Calculated properties

[r2SCAN+rVV10] MgCd3Sb8 (C222), temperature: 300: lattice thermal conductivity in its best direction at 300 K by the Boltzmann equation in r2SCAN = 1.91 W/(m K), mean lattice thermal conductivity with one isotope of each element at 300 K by the Boltzmann equation in r2SCAN = 1.47 W/(m K), share of the heat-carrying phonons' scattering that is by four-phonon collisions at 300 K by the Boltzmann equation in r2SCAN = 13.2 %, free path beyond which half of the heat is carried at 300 K by the Boltzmann equation in r2SCAN = 56.3 nm, lattice thermal conductivity along a at 300 K by the Boltzmann equation in r2SCAN = 1.14 W/(m K), lattice thermal conductivity along b at 300 K by the Boltzmann equation in r2SCAN = 1.33 W/(m K)
[r2SCAN+D4] 3R-MoS2, temperature: 300: lattice thermal conductivity in its best direction at 300 K by the Boltzmann equation in r2SCAN = 101.48 W/(m K), mean lattice thermal conductivity with one isotope of each element at 300 K by the Boltzmann equation in r2SCAN = 80.82 W/(m K), share of the heat-carrying phonons' scattering that is by four-phonon collisions at 300 K by the Boltzmann equation in r2SCAN = 2.1 %, free path beyond which half of the heat is carried at 300 K by the Boltzmann equation in r2SCAN = 148.4 nm, lattice thermal conductivity along a at 300 K by the Boltzmann equation in r2SCAN = 101.48 W/(m K), lattice thermal conductivity along b at 300 K by the Boltzmann equation in r2SCAN = 101.48 W/(m K); vs experiment: MoS2 (P63/mmc): thermal conductivity = 50 W/(m K) (in the basal plane, bulk)